DFT results

## anti-NiAs-type RhB
GGA-PBEsol results
average DOS within approximately ±0.2 eV of the Fermi level: 0.131 states/eV per atom

## Ti2ZnN MAX phase, point defect Ru_Zn, substituted fraction x = 1/8
r²SCAN results
average DOS within approximately ±0.4 eV of the Fermi level: 0.572 states/eV per atom